First-principles data

formula  symmetry  case  functional  remark  result
Mg16Sn7Ge8SiP32  I-4  (103) surface  DFT-r2SCAN  may be polar  surface energy per unit area 0.91 J/m^2
Ba2CdS3  Pnma  -  r2SCAN+rVV10  -  modulus of rigidity 26 GPa; Young's modulus 66 GPa
MgGeO3 ilmenite  -  (10-14)-oriented surface  DFT-r2SCAN  -  surface energy per unit area 1.39 J/m^2
LiTi2Ir3  P-3m1  (20-21) surface  DFT-r2SCAN  -  surface energy per unit area 2.80 J/m^2
PbGeS2  P21/c, monoclinic  -  the study of doping limits (r2SCAN+rVV10, against HSE06's band edges)  -  Fermi-level limit for hole doping, measured upward from the top of the valence band 0.35 eV; CBM energy minus n-type Fermi-level pinning energy 0.49 eV
SnAs3  R-3m, rhombohedral  (10-14)-oriented surface  r2SCAN+rVV10  -  surface energy per unit area 0.47 J/m^2
GaO  Imm2, orthorhombic  -  r2SCAN+rVV10  -  ΔEf -1.75 eV atom⁻¹
Ba3Y2O6  I4/mmm  -  DFT-r2SCAN  -  net magnetization 0.00 μ_B/atom